Computed values

| crystal | symmetry | case | experiment | method | remark | result |
|---|---|---|---|---|---|---|
| (100) C15 NbCo2 surface | - | - | - | r2SCAN | - | WF 4.12 eV |
| NaLiCa2Lu2Si2O8F4 | I41/acd | - | - | r2SCAN | - | volume 12.4 Å3/atom |
| β-MoSi2 | P6222 | spin polarization neglected | MoSi2 (I4/mmm): formation enthalpy = -130 kJ/mol, or -0.449 eV/atom | r2SCAN | - | formation enthalpy -0.44 eV/atom |
| triclinic As17 H9 S19 | P1 | - | - | r²SCAN+rVV10 | - | bulk modulus K 10 GPa |
| rhombohedral ordered Hf0.5Ti1.5S3 | R-3 | - | - | r²SCAN+rVV10 | - | G 62 GPa; elastic modulus 150 GPa |
| monoclinic Ni1 O4 V1 | C2/c | - | - | r²SCAN+U | - | formation enthalpy -1.70 eV/atom |
| IrAs2 | P2/c | (100) surface | - | r2SCAN | may be polar | specific surface energy 1.47 J/m² |
| rhombohedral Ca1 O7 Pd3 | R-3 | - | - | r²SCAN+rVV10 | - | volume 12.9 Å3/atom |
| (10-17) rhombohedral N4 Sc5 surface | R-3m | - | - | r2SCAN | - | WF 2.83 eV |
| Ge4Se3S | P-1 | - | - | r²SCAN+rVV10 | - | bulk modulus K 29 GPa |
| (101) tetragonal Cu1 Ga1 Te4 Zn2 surface | I-42m | - | - | r2SCAN | - | specific surface energy 0.44 J/m² |
| orthorhombic Co2 Mg7 O9 | Cmmm | - | - | r²SCAN+U | - | G 122 GPa; elastic modulus 296 GPa |
| (110) orthorhombic In1 O4 V1 surface | Pnma | - | - | r²SCAN+rVV10 | - | ionization energy 7.59 eV |
| rhombohedral N9 Sc5 Zn6 | R-3m | - | - | r2SCAN | - | total magnetic moment per atom 0.00 Bohr magnetons per atom |
| MnTi2O6 | Pnnm | - | - | r²SCAN+U | - | mass density 4.52 g/cm3; signed distance to the hull of all other phases (positive above) 10 meV per atom |
| orthorhombic Cs5 Pt1 Rb1 Te2 | Amm2 | - | - | HSE06 | - | computed minimum direct energy gap 2.38 eV |